Computed values

Mg-Al-Sc-Cd compound MgAl₃Sc₂Cd₂ (#71) | r²SCAN (remark: doubtful: the cell and its end members may not have kept one structure) | energy of mixing from Mg2ScCd and Al2ScCd in the I4/mmm structure: 17.10 meV/atom